| Formula | Case | Functional | Remark | Voronoi atomic spin population ρ [electrons] | N_s↑ − N_s↓ in the atom's PAW sphere [electrons] | net p-electron spin within the atom's projector augmented-wave sphere [electrons] | d-projected spin magnetization within the atom's PAW sphere [electrons] |
|---|---|---|---|---|---|---|---|
| elemental silicon | Ge-vacancy complex (VSi–GeSi), charge -1, spin 3/2, about C3v symmetry, nucleus: Ge with 3 Si at 2.44 Å, part of the defect, 3.43 Å from the atom with the most spin | HSE06 | the ground state is unsure | 0.302 | 0.077 | 0.106 | 0.005 |